Simulation summary

Crystal, Symmetry, System, Method, Calculated smallest valence-to-conduction band gap at the same k-point [eV], measured
wurtzite carborundum, -, -1.5% isotropic strain within the (11-20) plane, DD-r2SCANH, 5.296, "unstrained SiC (3C, F-43m): smallest direct gap = 6.0 eV (298 K)"
MgGaPO, Pca21, -, GGA-PBEsol, 1.664, -